First-principles data

| Formula | Symmetry | System | Method | Remark | Barrier for holes from GaAs by HSE06 at the most stable face [eV] |
|---|---|---|---|---|---|
| Dy3CdO2(BH4)2Br4F | P3 | (0001) surface, against: GaAs | band alignment (HSE06, as a correction to r2SCAN+rVV10) | about 0.3 eV less on a face of like energy; 4f levels left out | 2.97 |